Simulation summary

Crystal, Case, Functional, Remark, Isotropic average Tr(A)/3 of the ⁶⁹Ga hyperfine tensor [MHz], Smallest-magnitude principal component of the ⁶⁹Ga HFC tensor [MHz], Intermediate-magnitude ⁶⁹Ga A-tensor principal component [MHz], Principal ⁶⁹Ga hyperfine coupling constant of largest magnitude [MHz]
amorphous-phase Ga2O3, "Ga atom (neighbours O at 1.79, 1.81, 1.81 and 1.97 Å; nearest metal Ga at 2.84 Å; 2.7 Å from the defect) at interstitial H (charge 0; as unbonded H; nearest metals Ga at 2.4 Å, Ga at 2.7 Å, Ga at 2.8 Å, Ga at 2.9 Å and Ga at 3.0 Å)", HSE06 on r2SCAN geometries, a learned potential made the glass; this method's Ga and In couplings were 30 to 70% too small in two measured radicals; the isotropic part lacks core polarization; this form is never the stable one in HSE06, -21.4, -20.8, -21.4, -22.0